First-principles data

orthorhombic ordered BaSe0.2S0.6Te0.2 (Imm2, #44) was studied in HSE, where its mixing enthalpy with respect to Immm Ba5Se4Te and Immm Ba5S4Te equals 6.017 meV atom⁻¹.
orthorhombic ordered BaSe0.4S0.4Te0.2 (Immm, #71) was studied in HSE, where its mixing enthalpy with respect to Immm Ba5Se4Te and Immm Ba5S4Te equals 9.319 meV atom⁻¹.
Within LDA, orthorhombic ordered BaSe0.6S0.2Te0.2 (Imm2, #44) (remark: doubtful: it includes the strain energy of another functional's geometry) is found to have a mixing enthalpy with respect to Immm Ba5Se4Te and Immm Ba5S4Te of 4.715 meV atom⁻¹.